{"formula": "hexagonal MoNb4N5", "sg": "P-6m2", "xc": "r²SCAN", "density of states within about 0.2 eV of the Fermi level [states/eV per atom]": 0.215}